Calculated properties

When Co$_{2}$BaF$_{6}$ (space group No. 162) is calculated with MACE-MPA-0 (machine-learned potential), the atomic volume is 16.5 A^3/atom.